Calculated properties

## Ti2Ru2IrRhAl2 in I4mm, Ni substituting for Ir, 1 in 4
r2SCAN results
DOS near E_F (about ±0.4 eV): 0.304 states/eV per atom

## PtGe2 in Pnnm, neutral Pt_i, 24-atom simulation cell
LAK results
DOS near E_F (about ±0.4 eV): 0.272 states/eV per atom